Computed values

| crystal | system | method | remark | result |
|---|---|---|---|---|
| Mo(110) (clean surface) | reaction InMe3 → InMe2* + Me* (InMe3 = trimethylindium) at a full inhibitor layer of butanethiol (bound by BuSH → C4H9S* + ½ H2; 5.9 per nm²), less one molecule per cell,, surface cell area 1.54 nm² | rev-vdW-DF2//r2SCAN+rVV10 | not checked against measurements; the inhibitors move aside, over an unknown barrier; the top may be a constrained point on the way into the layer | ΔE‡ relative to the separated reactants 0.39 eV |
| Ru(0001) (clean surface) | reaction Ru(C6H6)(chd) → Ru(chd)* + C6H6* (Ru(C6H6)(chd) = (benzene)(1,3-cyclohexadiene)ruthenium) at a full inhibitor layer of acetic acid (bound by AcOH → C2H3O2* + ½ H2; 7.6 per nm²), less one molecule per cell,, surface cell area 1.57 nm² | optB88-vdW//r2SCAN+rVV10 | not checked against measurements; a structure isn't fully relaxed; a surface atom is drawn up, over an unknown barrier; from a constrained structure, not a true saddle; its electronic state is in doubt | ΔE‡ relative to the separated reactants 6.04 eV; Ea from the adsorbed state 6.71 eV; inhibitor-induced shift in transition-state energy (inhibited minus uninhibited surface, each at its best site) 8.43 eV |
| low-k organosilicate glass (SiCOH) with a 1:3 CH3:Si ratio (Si30C10O55H30 supercell) | reaction Si-CH3 + HCl → Si-Cl + CH4 of one molecule with one Si-CH3 bond, attack at the Si of one SiO3C1 unit, 1.83 Å bond taken as typical, leaving C attached to 3 H and 1 Si at 110°, 110° and 112° to this bond | r2SCAN on r2SCAN+rVV10 geometries | barely checked against measurements; the glass is a bond-switching model; probably about 0.2 eV too low, to judge by coupled cluster on molecules | E(TS) − E(free molecule) − E(empty glass) 1.97 eV; E_act with respect to the molecule's most favorable state next to the bond 1.83 eV |
| amorphous Al2O3 with 7.2 OH per nm² | reaction O-[C3H9Si]* + Ru(EtCp)2 → O-Ru(EtCp)* + [C3H9Si]EtCp (Ru(EtCp)2 = bis(ethylcyclopentadienyl)ruthenium) at a full inhibitor layer of (dimethylamino)trimethylsilane (bound by SiMe3(NMe2) + H* → SiC3H9* + C2H7N; 2.7 per nm²), 1.11 nm² cell | r2SCAN+rVV10 | not checked against measurements; a higher saddle may lie on the way; from a constrained structure, not a true saddle; one patch of a glass that a learned potential made; the slab has a lower form | ΔE‡ relative to the separated reactants 3.47 eV; Ea from the adsorbed state 4.23 eV |
| amorphous TiO2 with 4.1 OH/nm² | reaction O-H* + MoCl5 → O-MoCl4* + HCl at a full inhibitor layer of butylphosphonic acid (bound by BuPO3H2 + OH* → PC4H10O3* + H2O; 3.4 per nm²), surface cell area 1.46 nm² | optB88-vdW//r2SCAN+rVV10 | not checked against measurements; from a constrained structure, not a true saddle; one patch of a glass that a learned potential made | ΔE‡ relative to the separated reactants 1.92 eV; Ea from the adsorbed state 2.88 eV; inhibitor-induced shift in transition-state energy (inhibited minus uninhibited surface, each at its best site) 2.81 eV |
| Cu native-oxide surrogate, Cu2O(100) with 5.6 bridging OH per square nanometer | reaction O-H* + HfCl4 → O-HfCl3* + HCl at a full inhibitor layer of acetic acid (bound by AcOH + OH* → C2H3O2* + H2O; 5.6 per nm²), less one molecule per cell,, surface cell area 1.43 nm² | optB88-vdW//r2SCAN+rVV10 | not checked against measurements; an unconfirmed saddle | ΔE‡ relative to the separated reactants -0.30 eV; Ea from the adsorbed state 1.31 eV; inhibitor-induced shift in transition-state energy (inhibited minus uninhibited surface, each at its best site) 0.38 eV |
| bare TiN(100) | reaction Mo(cht)(CO)3 → Mo(cht)(CO)2* + CO* (Mo(cht)(CO)3 = tricarbonyl(cycloheptatriene)molybdenum), 1.16 nm² cell | r2SCAN+rVV10 | this method missed its lab check on barriers | ΔE‡ relative to the separated reactants -1.06 eV |
| 4H-SiC(0001) slab with every top-layer silicon atom terminated by one hydrogen atom | reaction Si-H* + Ru(EtCp)2 → Si-Ru(EtCp)* + EtCpH (Ru(EtCp)2 = bis(ethylcyclopentadienyl)ruthenium), surface cell area 0.98 nm² | HSE06-D3(BJ)//r2SCAN+rVV10 | r2SCAN+rVV10 missed its lab check on barriers; a lower path may exist; on the hexagonally stacked one of this polytype's two terraces; the saddle covers only part of the step; the saddle may be that of another motion | ΔE‡ relative to the separated reactants 2.70 eV |
| amorphous Hf2Si2O5N2 | reaction Hf-O + H2O → Hf-OH + H-O of one molecule with one Hf-O bond, at one 1.96 Å bond picked for a low product, with the attacked Hf bonded to 6 O, and the leaving O to 2 Hf at an angle of 147° to the bond | rev-vdW-DF2 on r2SCAN+rVV10 geometries | barely checked against measurements; a learned potential made the glass; other bonds change too; probably about 0.2 eV too low, to judge by coupled cluster on molecules; the search is unsure in glasses with a metal; the attacked bond doesn't fully break | E(TS) − E(free molecule) − E(empty glass) -0.47 eV; E_act with respect to the molecule's most favorable state next to the bond 1.16 eV |
| amorphous HfO2 with 6.7 OH per nm² | reaction [C5H7O2]* + Hf(OtBu)4 → OtBu* + [C5H7O2]Hf(OtBu)3* (Hf(OtBu)4 = tetrakis(tert-butoxo)hafnium) at a full inhibitor layer of acetylacetone (enol) (bound by Hacac + OH* → C5H7O2* + H2O; 3.3 per nm²), 1.19 nm² cell | optB88-vdW//r2SCAN+rVV10 | not checked against measurements; a higher saddle may lie on the way; an unconfirmed saddle; one patch of a glass that a learned potential made | ΔE‡ relative to the separated reactants 2.09 eV |
| amorphous SiO2 with 4.1 OH/nm² | reaction Ru(C6H6)(chd) → Ru(C6H6)* + chd (Ru(C6H6)(chd) = (benzene)(1,3-cyclohexadiene)ruthenium) at a full inhibitor layer of acetic acid (bound by AcOH + OH* → C2H3O2* + H2O; 3.4 per nm²), surface cell area 1.45 nm² | optB88-vdW//r2SCAN+rVV10 | not checked against measurements; from a constrained structure, not a true saddle; one patch of a glass that a learned potential made; the constraint may raise the top; the products lie above the transition state; the slab has a lower form | ΔE‡ relative to the separated reactants 1.97 eV; inhibitor-induced shift in transition-state energy (inhibited minus uninhibited surface, each at its best site) 1.63 eV |
| Cu(111) (clean surface) | reaction HfCp(NMe2)3 → C11H22HfN3* + H* (by C-H scission; HfCp(NMe2)3 = (cyclopentadienyl)tris(dimethylamido)hafnium) at a full inhibitor layer of ethanol (bound by EtOH → C2H5O* + ½ H2; 4.7 per nm²), surface cell area 1.48 nm² | rev-vdW-DF2//r2SCAN+rVV10 | not checked against measurements; the inhibitors move aside, over an unknown barrier | ΔE‡ relative to the separated reactants 0.88 eV; Ea from the adsorbed state 1.30 eV; inhibitor-induced shift in transition-state energy (inhibited minus uninhibited surface, each at its best site) 1.22 eV |
| amorphous silicon oxycarbide with 9% C and no H (modelled as Si42C10O64) | reaction Si-O + H2O → Si-OH + H-O of one molecule with one Si-O bond, at one 1.63 Å bond picked as typical, with the attacked Si bonded to 3 O and 1 C, and the leaving O to 2 Si at an angle of 139° to the bond | PBE0-D3(BJ) on r2SCAN+rVV10 geometries | barely checked against measurements; the glass is a bond-switching model; other bonds change too; probably about 0.2 eV too low, to judge by coupled cluster on molecules; the highest of 3 saddles | E(TS) − E(free molecule) − E(empty glass) 2.04 eV |
| NH2/NH-terminated amorphous Si3N4 (4.3 NH2/nm², 4.3 NH/nm²) | reaction [C5H7O2]* + Ru(EtCp)2 → EtCp* + [C5H7O2]Ru(EtCp) (Ru(EtCp)2 = bis(ethylcyclopentadienyl)ruthenium) at a full inhibitor layer of acetylacetone (enol) (bound by Hacac + NH2* → C5H7O2* + NH3; 3.4 per nm²), less one molecule per cell,, surface cell area 1.16 nm² | optB88-vdW//r2SCAN+rVV10 | not checked against measurements; from a constrained structure, not a true saddle; its edge-sharing tetrahedra may be unusually reactive; one patch of a glass that a learned potential made; the slab has a lower form | ΔE‡ relative to the separated reactants 5.36 eV; Ea from the adsorbed state 6.45 eV |
| OSG network (SiCOH) of composition Si32C16O48H32 whose bridging units are 25% CH2 | reaction Si-O + HCl → Si-Cl + H-O of one molecule with one Si-O bond, minimum encountered when sampling such bonds | PBE0-D3(BJ) on r2SCAN+rVV10 geometries | barely checked against measurements; the glass is a bond-switching model; probably about 0.2 eV too low, to judge by coupled cluster on molecules; the attacked bond doesn't fully break | E(TS) − E(free molecule) − E(empty glass) 0.88 eV |
| W(110) (clean surface) | reaction HfCl4 → HfCl3* + Cl* at a full inhibitor layer of trichloro(propyl)silane (bound by Si(nPr)Cl3 → SiC3H7* + 3 Cl*; 1.3 per nm²), surface cell area 1.48 nm² | r2SCAN+rVV10 | not checked against measurements; from a constrained structure, not a true saddle; the inhibitors move aside, over an unknown barrier | ΔE‡ relative to the separated reactants -1.67 eV; inhibitor-induced shift in transition-state energy (inhibited minus uninhibited surface, each at its best site) 1.35 eV |
| hydroxylated m-ZrO2(-111) surface (4.5 bridging OH/nm²) | reaction O-H* + Hf(NMe2)4 → O-Hf(NMe2)3* + HNMe2 (Hf(NMe2)4 = tetrakis(dimethylamido)hafnium) at a full inhibitor layer of butylphosphonic acid (bound by BuPO3H2 + OH* → PC4H10O3* + H2O; 4.5 per nm²), surface cell area 1.33 nm² | optB88-vdW//r2SCAN+rVV10 | not checked against measurements; from a constrained structure, not a true saddle; the reference layer relaxed to a lower form | ΔE‡ relative to the separated reactants 10.40 eV; Ea from the adsorbed state 11.40 eV; inhibitor-induced shift in transition-state energy (inhibited minus uninhibited surface, each at its best site) 12.62 eV |
| amorphous Ta2O5 with 4.7 OH/nm² | reaction Ru(tmm)(CO)3 → Ru(tmm)(CO)2* + CO (Ru(tmm)(CO)3 = tricarbonyl(trimethylenemethane)ruthenium) at a full inhibitor layer of butanethiol (bound by BuSH + OH* → C4H9S* + H2O; 3.1 per nm²), less one molecule per cell,, surface cell area 1.27 nm² | r2SCAN+rVV10 | not checked against measurements; an unconfirmed saddle; one patch of a glass that a learned potential made; the slab has a lower form | ΔE‡ relative to the separated reactants 1.26 eV; Ea from the adsorbed state 2.24 eV; inhibitor-induced shift in transition-state energy (inhibited minus uninhibited surface, each at its best site) 0.57 eV |
| non-crystalline HfSiO4 | reaction Si-O + H2 → Si-H + H-O of one molecule with one Si-O bond, one site chosen for a low-lying TS, bond length 1.59 Å, attacked Si neighbors: 4 O, leaving O neighbors: 1 Si + 1 Hf, Si–O–Hf angle: 103° | PBE0-D3(BJ) on r2SCAN+rVV10 geometries | barely checked against measurements; a learned potential made the glass; probably about 0.2 eV too low, to judge by coupled cluster on molecules; the search is unsure in glasses with a metal; the attacked bond doesn't fully break | E(TS) − E(free molecule) − E(empty glass) 1.54 eV; E_act with respect to the molecule's most favorable state next to the bond 1.54 eV |
| amorphous SiCN:H with a hydrogen content of 39 at.% (simulation cell Si36N22C28H54) | reaction Si-H + H2 → Si-H + H2 of one molecule with one Si-H bond, mean from a sample of 3 typical bonds | PBE0-D3(BJ) on r2SCAN+rVV10 geometries | barely checked against measurements; the glass is a bond-switching model; probably about 0.2 eV too low, to judge by coupled cluster on molecules | E(TS) − E(free molecule) − E(empty glass) 2.47 eV; E_act with respect to the molecule's most favorable state next to the bond 2.58 eV |
| bare C54-TiSi2(001) | reaction Si(nPr)(OMe)3 → Si(nPr)(OMe)2* + OMe* (Si(nPr)(OMe)3 = trimethoxy(propyl)silane), 1.57 nm² cell | r2SCAN+rVV10 | this method missed its lab check on barriers; the slab has a lower form | ΔE‡ relative to the separated reactants -2.01 eV |
| non-crystalline Si4O5N2 | reaction Si-O + NH3 → Si-NH2 + H-O of one molecule with one Si-O bond, mean from a sample of 3 typical bonds | PBE0-D3(BJ) on r2SCAN+rVV10 geometries | barely checked against measurements; a learned potential made the glass; probably about 0.2 eV too low, to judge by coupled cluster on molecules; at some sites the attacked bond doesn't fully break | E(TS) − E(free molecule) − E(empty glass) 2.20 eV; E_act with respect to the molecule's most favorable state next to the bond 2.22 eV |
| Pt(111) (clean surface) | reaction MoO2Cl2 → MoO2Cl* + Cl* at a full inhibitor layer of ethanol (bound by EtOH → C2H5O* + ½ H2; 4.2 per nm²), surface cell area 1.67 nm² | rev-vdW-DF2//r2SCAN+rVV10 | not checked against measurements; the inhibitors move aside, over an unknown barrier; the reference layer relaxed to a lower form; the top may be a constrained point on the way into the layer | ΔE‡ relative to the separated reactants 0.33 eV; inhibitor-induced shift in transition-state energy (inhibited minus uninhibited surface, each at its best site) 1.42 eV |
| Si-rich a-SiN:H with 13 at.% H (Si52N56H16 model) | reaction Si-N + NH3 → Si-NH2 + H-N of one molecule with one Si-N bond, a single 1.71 Å bond taken as typical, Si under attack has 1 Si–H and 3 Si–N bonds, leaving N bridges 3 Si with angles of 115° and 118° to the attacked bond | r2SCAN+rVV10 | barely checked against measurements; the glass is a bond-switching model; probably about 0.2 eV too low, to judge by coupled cluster on molecules; the attacked bond doesn't fully break; includes a lasting rearrangement of the glass | E(TS) − E(free molecule) − E(empty glass) 3.04 eV |